Calculated properties

compound	case	theory	remark	ionic polarization from formal charges [μC/cm²]
anatase TiO2 with 1 Be for Ti and 1 O vacancy in 16 formula units	lowest arrangement found, stress-free, space group P1, the ideal anatase cell's axes a ≤ b	r2SCAN+rVV10	not checked against measurements; the cell is polar, so this may be a frozen ferroelectric's response; includes local shifts around the defects	6.2
perovskite BaTiO3 with 2 La substituting for Ba and 1 Ba vacancy per 8 formula units	stress-free monoclinic Cm phase, most stable ordering found, pseudocubic frame with a ≤ b ≤ c	LDA	not checked against measurements; functionals disagree on how polar it is; the cell is polar, so this may be a frozen ferroelectric's response; includes local shifts around the defects	6.9
(111)-oriented SrTiO3/BaTiO3 perovskite superlattice	3/1 cation-layer repeat, stress σ = 0, SG P1, axes a_pc ≤ b_pc ≤ c_pc	LDA	not checked against measurements; the cell is polar, so this may be a frozen ferroelectric's response; omits the quantum motion that keeps real SrTiO3 non-polar	8.4
Hf-doped rutile TiO2 (5 Hf replacing Ti in 8 formula units)	Imm2, one SQS realization at zero stress, a ≤ b in the ideal rutile setting	LDA	not checked against measurements; the cell is polar, so this may be a frozen ferroelectric's response; undoped rutile TiO2 comes out much too soft; includes local shifts around the defects	8.9